1. hydroxylated α-cristobalite SiO2(101) (single silanols, 4.9 OH/nm²), those unreacted O-H bonds that were held in place (6 per cell) around the step O-MoOCl3* + H2S → O-MoOCl2(SH)* + HCl (earlier: MoOCl4 binds at O-H and loses Cl as HCl), 1.6 nm² surface cell: finite-field PBEsol (remark: not checked against measurements; the product may have lower forms; each bond is taken as a local mode) total IR int. of their str. modes (after step, out-of-plane E-field) 307 km/mol